O/Mo(1 ML)/W(110) (30 L O₂ dosed at 400 K); the mean of r2SCAN and BEEF-vdW; ΔE_ads for the last O atoms to adsorb: -3.26 eV; mean Ead of atomic oxygen: -3.93 eV
oxygen on Ti(0001), after 100 L of O2 at 300 K; r2SCAN (VASP); ΔE_ads for the last O atoms to adsorb: -5.38 eV; mean Ead of atomic oxygen: -5.98 eV
O/Pt(1 ML)/Ru(0001) (30 L O₂ dosed at 200 K); r2SCAN (VASP); ΔE_ads for the last O atoms to adsorb: -0.43 eV; mean Ead of atomic oxygen: -0.37 eV
O/Ni(111) after exposure to 100 L of O₂ at 250 K; r2SCAN (VASP); ΔE_ads for the last O atoms to adsorb: -1.40 eV; mean Ead of atomic oxygen: -2.20 eV
oxygen on Ta(110), after 300 L of O2 at 600 K; BEEF-vdW (VASP); ΔE_ads for the last O atoms to adsorb: -3.61 eV; mean Ead of atomic oxygen: -4.32 eV
O/Pt(1 ML)/Ir(111) (1000 L O₂ dosed at 250 K); r2SCAN (VASP); ΔE_ads for the last O atoms to adsorb: -0.73 eV; mean Ead of atomic oxygen: -0.66 eV
oxygen on Rh(111), after 4.6 L of O2 at 450 K; BEEF-vdW (VASP, hop ceiling: 5); ΔE_ads for the last O atoms to adsorb: -1.69 eV; mean Ead of atomic oxygen: -1.72 eV
O/Pd(1 ML)/Ru(0001) (1 L O₂ dosed at 350 K); r2SCAN (VASP); ΔE_ads for the last O atoms to adsorb: -0.91 eV; mean Ead of atomic oxygen: -0.91 eV
O/V(110) after exposure to 870 L of O₂ at 250 K; r2SCAN (VASP); ΔE_ads for the last O atoms to adsorb: -2.68 eV; mean Ead of atomic oxygen: -4.55 eV
O/Ru(0001) after exposure to 30 L of O₂ at 400 K; BEEF-vdW (VASP); ΔE_ads for the last O atoms to adsorb: -1.76 eV; mean Ead of atomic oxygen: -2.21 eV
oxygen on Mo(110), after 116 L of O2 at 400 K; r2SCAN (VASP); ΔE_ads for the last O atoms to adsorb: -3.38 eV; mean Ead of atomic oxygen: -4.06 eV